Relaxed structures from a DFT study of interstitial S at the 90° Shockley partial in Si (Fd-3m)

They can include metastable forms and reference structures, such as a clean host or a free molecule. Learned potentials proposed many of the starting structures, and made any amorphous part.

The defect in the dipole's cell (SSi576, charge +2, net moment 0.7 μB), relaxed in r2SCAN:
577
Lattice="18.8433 -18.9121 -0.0004 21.0148 18.9121 -0.0003 0 0 15.3992" pbc="T T T"
Si 16.471 -12.977 0.032
Si 23.086 -12.994 0.044
Si 18.684 -12.196 0.032
Si 25.26 -12.161 0.039
Si 11.936 -9.835 0.02
Si 7.474 -6.649 0.042
Si 9.704 -5.783 0.04
Si 30.76 3.404 0.024
Si 30.736 5.816 0.021
Si 32.965 6.681 0.03
Si 26.264 9.052 0
Si 28.498 9.867 0.021
Si 15.169 12.176 0.024
Si 21.756 12.212 0.031
Si 17.348 12.998 0.026
Si 23.972 12.996 0.042
Si 21.011 -16.153 0.091
Si 16.584 -15.337 0.065
Si 9.691 -3.369 0.064
Si 31.832 -2.931 0.054
Si 5.068 -2.75 0.1
Si 37.991 -0.389 0.137
Si 35.393 2.774 0.062
Si 8.649 2.896 0.128
Si 4.346 3.565 0.097
Si 17.251 15.35 0.069
Si 23.871 15.357 0.082
Si 19.43 16.16 0.077
Si 2.482 0.401 0.174
Si 35.758 0.421 0.158
Si 31.527 -0.63 0.333
Si 4.738 -0.395 0.251
Si 9.085 0.618 0.531
Si 29.334 -0.605 1.176
Si 11.353 0.628 1.427
Si 15.736 -0.395 1.696
Si 24.718 0.404 1.732
Si 13.143 -3.469 1.823
Si 19.887 -3.543 1.836
Si 26.446 -3.546 1.822
Si 22.125 -2.752 1.834
Si 28.671 -2.819 1.795
Si 15.442 -2.74 1.823
Si 22.428 -0.4 1.797
Si 17.995 0.397 1.763
Si 18.288 2.746 1.821
Si 11.776 2.909 1.785
Si 20.526 3.55 1.836
Si 27.34 3.458 1.835
Si 13.99 3.597 1.805
Si 14.055 5.935 1.846
Si 15.302 -9.823 1.92
Si 21.95 -9.843 1.92
Si 28.521 -9.794 1.872
Si 10.823 -9.011 1.947
Si 17.531 -9.05 1.914
Si 24.149 -9.036 1.912
Si 30.731 -6.767 1.873
Si 17.555 -6.687 1.876
Si 24.169 -6.689 1.876
Si 19.786 -5.904 1.872
Si 26.377 -5.897 1.858
Si 13.084 -5.848 1.875
Si 25.022 2.747 1.859
Si 20.637 5.91 1.871
Si 27.369 5.852 1.886
Si 16.26 6.708 1.866
Si 22.872 6.697 1.88
Si 29.619 6.653 1.937
Si 9.688 6.801 1.864
Si 16.282 9.053 1.904
Si 22.904 9.062 1.915
Si 29.617 9.052 1.943
Si 11.902 9.824 1.874
Si 25.136 9.842 1.926
Si 18.479 9.855 1.913
Si 17.702 -16.138 2.005
Si 19.902 -15.349 2.008
Si 13.119 -12.986 1.957
Si 19.791 -12.992 1.965
Si 15.341 -12.192 1.951
Si 21.99 -12.199 1.962
Si 10.827 -6.611 1.953
Si 32.916 -5.969 1.957
Si 6.32 -5.886 1.974
Si 32.857 -3.635 2.01
Si 6.244 -3.514 2.013
Si 35 -2.76 2
Si 8.464 -2.649 2.025
Si 32.025 2.705 1.958
Si 5.441 2.766 2.033
Si 34.235 3.557 1.976
Si 7.571 3.659 2.041
Si 7.51 5.991 1.971
Si 18.442 12.211 1.951
Si 25.11 12.215 1.961
Si 20.641 13.003 1.96
Si 20.535 15.361 2.001
Si 22.735 16.151 2.013
Si 1.414 -0.4 2.095
Si 34.745 -0.4 2.104
Si 39.023 0.413 2.08
Si 5.805 0.419 2.201
Si 32.522 0.369 2.181
Si 8.084 -0.313 2.39
Si 29.268 0.533 3.234
Si 12.369 -0.304 3.42
Si 14.661 0.407 3.595
Si 12.021 -2.645 3.74
Si 19.067 -0.4 3.693
Si 21.318 0.409 3.705
Si 14.999 2.75 3.721
Si 28.633 2.769 3.728
Si 17.221 3.541 3.747
Si 10.774 3.758 3.735
Si 18.627 -9.853 3.846
Si 25.227 -9.824 3.843
Si 20.839 -9.076 3.841
Si 14.189 -9.022 3.843
Si 27.423 -9.042 3.798
Si 20.848 -6.726 3.805
Si 27.42 -6.718 3.786
Si 14.203 -6.648 3.806
Si 23.058 -5.959 3.802
Si 29.632 -6.013 3.785
Si 16.454 -5.894 3.797
Si 29.616 -3.694 3.767
Si 23.106 -3.625 3.773
Si 16.545 -3.533 3.755
Si 25.31 -2.887 3.762
Si 18.804 -2.751 3.758
Si 25.381 -0.554 3.756
Si 21.613 2.758 3.758
Si 23.879 3.545 3.762
Si 17.327 5.899 3.786
Si 23.983 5.909 3.8
Si 10.781 6.062 3.776
Si 13 6.74 3.773
Si 19.542 6.699 3.797
Si 26.24 6.665 3.806
Si 13.002 9.061 3.793
Si 19.574 9.059 3.833
Si 26.265 9.051 3.845
Si 15.197 9.841 3.832
Si 21.79 9.849 3.843
Si 21.011 -16.153 3.942
Si 16.565 -15.346 3.923
Si 16.457 -12.987 3.887
Si 23.086 -12.993 3.894
Si 18.672 -12.21 3.884
Si 25.26 -12.159 3.889
Si 11.956 -9.803 3.871
Si 7.477 -6.653 3.893
Si 9.706 -5.785 3.891
Si 9.693 -3.37 3.914
Si 31.726 -2.801 3.901
S 27.584 -0.692 3.934
Si 35.367 2.769 3.929
Si 30.879 3.537 3.874
Si 4.347 3.566 3.947
Si 30.791 5.905 3.87
Si 33.007 6.729 3.882
Si 28.5 9.861 3.872
Si 15.164 12.178 3.874
Si 21.756 12.211 3.879
Si 17.341 13.006 3.879
Si 23.972 12.995 3.889
Si 17.24 15.36 3.925
Si 23.872 15.356 3.931
Si 19.421 16.164 3.932
Si 5.069 -2.75 3.95
Si 37.954 -0.389 4.015
Si 2.484 0.401 4.028
Si 8.649 2.895 3.978
Si 31.318 -0.457 4.064
Si 4.739 -0.395 4.102
Si 35.7 0.414 4.059
Si 9.09 0.618 4.38
Si 11.358 0.628 5.275
Si 15.734 -0.395 5.545
Si 17.993 0.396 5.613
Si 11.778 2.91 5.634
Si 28.519 -9.797 5.719
Si 30.73 -6.783 5.708
Si 17.547 -6.694 5.73
Si 24.14 -6.723 5.738
Si 26.347 -5.963 5.72
Si 19.777 -5.913 5.728
Si 13.083 -5.85 5.727
Si 19.868 -3.552 5.696
Si 26.385 -3.631 5.713
Si 13.143 -3.47 5.675
Si 22.099 -2.76 5.698
Si 15.441 -2.74 5.674
Si 22.31 -0.401 5.659
Si 24.532 0.424 5.68
Si 18.286 2.745 5.669
Si 24.989 2.747 5.673
Si 27.328 3.429 5.657
Si 20.523 3.549 5.683
Si 13.992 3.596 5.653
Si 27.366 5.833 5.71
Si 14.056 5.935 5.693
Si 20.637 5.91 5.718
Si 16.261 6.706 5.714
Si 22.871 6.698 5.726
Si 9.688 6.799 5.712
Si 16.281 9.052 5.75
Si 11.904 9.811 5.712
Si 13.102 -12.999 5.818
Si 19.785 -12.999 5.816
Si 15.328 -12.203 5.808
Si 21.984 -12.21 5.814
Si 21.937 -9.858 5.773
Si 15.294 -9.832 5.775
Si 17.524 -9.057 5.768
Si 24.136 -9.062 5.769
Si 10.82 -9.016 5.8
Si 10.826 -6.614 5.805
Si 6.321 -5.887 5.823
Si 32.894 -5.938 5.781
Si 32.82 -3.59 5.823
Si 28.637 -3.045 5.781
Si 34.968 -2.746 5.846
Si 28.786 -0.735 5.795
Si 34.199 3.541 5.849
Si 7.51 5.989 5.82
Si 29.615 6.641 5.792
Si 29.614 9.044 5.799
Si 22.904 9.062 5.762
Si 25.136 9.843 5.771
Si 18.479 9.855 5.76
Si 18.441 12.212 5.797
Si 25.111 12.215 5.807
Si 20.641 13.002 5.808
Si 20.533 15.359 5.849
Si 17.698 -16.142 5.856
Si 19.898 -15.354 5.859
Si 6.246 -3.515 5.862
Si 8.466 -2.649 5.874
Si 1.413 -0.403 5.946
Si 39.021 0.41 5.934
Si 31.969 2.709 5.853
Si 5.442 2.765 5.883
Si 7.572 3.658 5.89
Si 22.734 16.149 5.861
Si 34.535 -0.406 5.953
Si 32.201 0.342 6.078
Si 5.809 0.419 6.05
Si 8.087 -0.313 6.239
Si 12.37 -0.304 7.27
Si 14.662 0.407 7.447
Si 27.78 0.381 7.534
Si 27.414 -6.756 7.646
Si 23.158 -3.554 7.629
Si 16.533 -3.541 7.609
Si 18.789 -2.756 7.617
Si 25.374 -2.775 7.624
Si 12.02 -2.645 7.591
Si 19.036 -0.402 7.561
Si 25.572 -0.421 7.577
Si 21.275 0.411 7.588
Si 14.999 2.75 7.571
Si 28.375 2.683 7.636
Si 21.61 2.758 7.605
Si 17.221 3.539 7.596
Si 23.881 3.549 7.609
Si 10.777 3.758 7.584
Si 17.328 5.896 7.633
Si 23.98 5.912 7.647
Si 10.782 6.063 7.625
Si 13.002 6.74 7.621
Si 19.543 6.698 7.645
Si 26.241 6.661 7.643
Si 13.002 9.061 7.641
Si 16.457 -12.989 7.738
Si 23.082 -13.001 7.745
Si 18.673 -12.207 7.735
Si 25.256 -12.173 7.741
Si 11.928 -9.844 7.724
Si 18.632 -9.847 7.698
Si 25.22 -9.842 7.698
Si 20.846 -9.061 7.693
Si 27.417 -9.071 7.653
Si 14.167 -9.047 7.695
Si 7.476 -6.652 7.743
Si 14.19 -6.666 7.658
Si 20.865 -6.703 7.659
Si 29.649 -6.135 7.66
Si 16.442 -5.905 7.65
Si 23.077 -5.909 7.656
Si 9.705 -5.784 7.742
Si 29.671 -3.851 7.686
Si 30.716 5.806 7.734
Si 32.951 6.669 7.737
Si 26.264 9.048 7.686
Si 19.575 9.058 7.679
Si 21.79 9.848 7.69
Si 15.194 9.852 7.67
Si 28.498 9.862 7.723
Si 15.155 12.194 7.702
Si 21.757 12.21 7.726
Si 17.336 13.008 7.722
Si 23.973 12.995 7.736
Si 21.01 -16.157 7.791
Si 16.561 -15.349 7.773
Si 9.694 -3.37 7.764
Si 31.76 -2.88 7.792
Si 5.07 -2.751 7.798
Si 37.908 -0.395 7.838
Si 35.362 2.763 7.779
Si 8.651 2.895 7.827
Si 30.726 3.39 7.751
Si 4.345 3.56 7.797
Si 17.23 15.363 7.764
Si 23.874 15.355 7.777
Si 19.412 16.162 7.774
Si 4.743 -0.396 7.95
Si 2.488 0.399 7.874
Si 35.629 0.397 7.868
Si 31.243 -0.602 8.107
Si 9.092 0.618 8.23
Si 11.359 0.629 9.126
Si 29.02 -0.641 9.173
Si 15.725 -0.394 9.404
Si 26.413 -3.609 9.54
Si 13.139 -3.472 9.526
Si 19.875 -3.548 9.546
Si 28.627 -2.927 9.524
Si 15.436 -2.741 9.528
Si 22.105 -2.745 9.55
Si 22.336 -0.391 9.514
Si 17.98 0.399 9.48
Si 24.568 0.419 9.504
Si 18.286 2.747 9.521
Si 24.956 2.758 9.546
Si 11.779 2.911 9.485
Si 13.994 3.597 9.504
Si 20.525 3.552 9.535
Si 14.057 5.936 9.544
Si 21.942 -9.852 9.622
Si 15.291 -9.837 9.623
Si 28.522 -9.809 9.575
Si 17.522 -9.058 9.617
Si 24.139 -9.051 9.616
Si 30.75 -6.828 9.59
Si 17.548 -6.694 9.58
Si 24.153 -6.708 9.582
Si 32.915 -5.978 9.645
Si 13.08 -5.852 9.578
Si 19.778 -5.908 9.578
Si 26.359 -5.945 9.564
Si 27.253 3.514 9.552
Si 20.636 5.911 9.568
Si 27.335 5.885 9.588
Si 29.597 6.64 9.649
Si 16.262 6.707 9.559
Si 22.869 6.7 9.577
Si 9.689 6.789 9.565
Si 29.61 9.042 9.65
Si 16.282 9.054 9.589
Si 22.903 9.063 9.612
Si 11.913 9.777 9.581
Si 25.135 9.842 9.617
Si 18.48 9.854 9.607
Si 18.441 12.21 9.64
Si 17.699 -16.143 9.702
Si 19.898 -15.353 9.706
Si 13.093 -13.012 9.665
Si 19.787 -12.997 9.665
Si 15.32 -12.208 9.655
Si 21.986 -12.206 9.663
Si 10.814 -9.02 9.65
Si 10.824 -6.617 9.655
Si 6.319 -5.886 9.673
Si 32.857 -3.643 9.699
Si 6.245 -3.515 9.711
Si 34.989 -2.758 9.705
Si 8.465 -2.649 9.724
Si 31.961 2.664 9.694
Si 5.442 2.762 9.732
Si 34.185 3.529 9.69
Si 7.572 3.654 9.74
Si 7.51 5.983 9.672
Si 25.11 12.214 9.654
Si 20.641 13 9.653
Si 20.534 15.358 9.69
Si 22.734 16.147 9.705
Si 1.404 -0.405 9.779
Si 34.594 -0.413 9.834
Si 39.006 0.406 9.754
Si 5.811 0.417 9.898
Si 32.299 0.312 9.972
Si 8.088 -0.314 10.088
Si 12.367 -0.303 11.124
Si 28.03 0.317 11.14
Si 25.735 -0.401 11.339
Si 14.658 0.409 11.304
Si 25.411 -2.745 11.45
Si 12.018 -2.645 11.442
Si 19.053 -0.399 11.415
Si 21.298 0.414 11.441
Si 28.404 2.66 11.439
Si 15 2.752 11.424
Si 10.775 3.755 11.436
Si 18.637 -9.841 11.546
Si 25.226 -9.832 11.544
Si 20.852 -9.052 11.541
Si 27.423 -9.059 11.5
Si 14.169 -9.045 11.543
Si 14.192 -6.665 11.507
Si 20.877 -6.693 11.505
Si 27.423 -6.74 11.489
Si 29.643 -6.065 11.484
Si 16.445 -5.902 11.499
Si 23.091 -5.894 11.501
Si 29.65 -3.76 11.46
Si 16.538 -3.539 11.459
Si 23.19 -3.537 11.468
Si 18.795 -2.752 11.466
Si 21.602 2.763 11.466
Si 17.224 3.544 11.45
Si 23.861 3.557 11.474
Si 17.327 5.903 11.485
Si 23.971 5.919 11.505
Si 10.782 6.059 11.48
Si 13.004 6.728 11.48
Si 19.544 6.698 11.498
Si 26.221 6.694 11.512
Si 13.01 9.044 11.506
Si 19.574 9.058 11.53
Si 26.255 9.069 11.547
Si 15.205 9.827 11.523
Si 21.791 9.846 11.542
Si 21.013 -16.155 11.637
Si 16.566 -15.344 11.618
Si 16.461 -12.984 11.584
Si 23.085 -12.997 11.593
Si 18.676 -12.202 11.583
Si 25.259 -12.165 11.589
Si 11.93 -9.842 11.572
Si 7.474 -6.651 11.594
Si 9.704 -5.784 11.591
Si 9.692 -3.37 11.614
Si 31.78 -2.892 11.639
Si 5.068 -2.751 11.646
Si 35.369 2.765 11.62
Si 30.736 3.391 11.586
Si 4.348 3.563 11.645
Si 30.724 5.806 11.578
Si 32.954 6.672 11.584
Si 28.495 9.865 11.573
Si 15.178 12.159 11.556
Si 21.756 12.208 11.576
Si 17.349 12.998 11.573
Si 23.973 12.991 11.586
Si 17.256 15.351 11.613
Si 23.871 15.353 11.625
Si 19.431 16.159 11.623
Si 37.957 -0.394 11.689
Si 2.483 0.399 11.711
Si 35.705 0.408 11.718
Si 8.649 2.893 11.678
Si 4.739 -0.397 11.794
Si 31.329 -0.609 11.985
Si 9.087 0.616 12.082
Si 29.075 -0.618 12.956
Si 11.353 0.628 12.979
Si 15.733 -0.394 13.255
Si 22.417 -0.388 13.338
Si 17.992 0.399 13.331
Si 24.685 0.407 13.297
Si 11.777 2.909 13.336
Si 28.521 -9.799 13.424
Si 30.74 -6.788 13.419
Si 17.556 -6.688 13.428
Si 24.164 -6.696 13.427
Si 13.081 -5.851 13.426
Si 19.788 -5.901 13.425
Si 26.37 -5.926 13.406
Si 26.44 -3.588 13.371
Si 13.14 -3.471 13.375
Si 19.892 -3.541 13.39
Si 28.656 -2.895 13.355
Si 15.438 -2.74 13.376
Si 22.127 -2.736 13.387
Si 18.288 2.748 13.377
Si 24.984 2.754 13.383
Si 27.28 3.501 13.366
Si 13.992 3.595 13.358
Si 20.527 3.55 13.398
Si 14.058 5.932 13.402
Si 20.636 5.911 13.425
Si 27.346 5.877 13.421
Si 16.262 6.707 13.416
Si 22.87 6.698 13.438
Si 9.688 6.797 13.415
Si 11.906 9.807 13.421
Si 17.709 -16.139 13.547
Si 13.105 -13.002 13.51
Si 19.793 -12.992 13.512
Si 15.33 -12.2 13.503
Si 21.991 -12.2 13.511
Si 15.298 -9.83 13.471
Si 21.949 -9.845 13.47
Si 17.529 -9.051 13.465
Si 10.816 -9.017 13.498
Si 24.145 -9.04 13.463
Si 10.825 -6.615 13.504
Si 32.929 -6.003 13.485
Si 6.317 -5.884 13.523
Si 32.892 -3.679 13.524
Si 35.01 -2.764 13.544
Si 31.985 2.678 13.53
Si 34.204 3.541 13.534
Si 7.51 5.988 13.521
Si 29.604 6.641 13.491
Si 29.613 9.044 13.496
Si 16.284 9.052 13.452
Si 22.902 9.063 13.468
Si 25.133 9.846 13.48
Si 18.482 9.852 13.46
Si 18.446 12.206 13.496
Si 25.107 12.218 13.512
Si 20.645 12.999 13.507
Si 20.539 15.356 13.545
Si 19.906 -15.348 13.553
Si 6.242 -3.513 13.561
Si 8.463 -2.649 13.574
Si 1.425 -0.403 13.631
Si 39.041 0.413 13.605
Si 5.44 2.764 13.582
Si 7.57 3.657 13.59
Si 22.738 16.147 13.558
Si 34.677 -0.409 13.665
Si 5.801 0.417 13.748
Si 32.422 0.342 13.777
Si 8.081 -0.314 13.939
Si 28.077 0.355 14.919
Si 12.365 -0.304 14.972
Si 25.794 -0.411 15.182
Si 14.656 0.406 15.15
Si 27.426 -6.722 15.337
Si 29.645 -6.04 15.331
Si 16.448 -5.899 15.346
Si 23.098 -5.889 15.347
Si 29.668 -3.731 15.303
Si 16.543 -3.536 15.305
Si 23.198 -3.533 15.311
Si 18.803 -2.751 15.308
Si 25.422 -2.746 15.285
Si 12.018 -2.645 15.291
Si 19.085 -0.4 15.256
Si 21.349 0.403 15.271
Si 14.998 2.748 15.275
Si 28.429 2.682 15.266
Si 21.628 2.756 15.318
Si 17.219 3.543 15.3
Si 23.9 3.537 15.328
Si 10.775 3.758 15.285
Si 17.326 5.9 15.338
Si 10.781 6.063 15.328
Si 12.999 6.745 15.327
Si 18.643 -9.836 15.394
Si 25.229 -9.827 15.392
Si 14.173 -9.04 15.391
Si 20.857 -9.048 15.389
Si 27.424 -9.044 15.35
Si 14.195 -6.66 15.354
Si 20.883 -6.689 15.353
Si 23.986 5.904 15.357
Si 19.541 6.701 15.35
Si 26.242 6.667 15.364
Si 13.001 9.067 15.351
Si 19.574 9.06 15.384
Si 15.2 9.84 15.382
Si 21.79 9.85 15.395
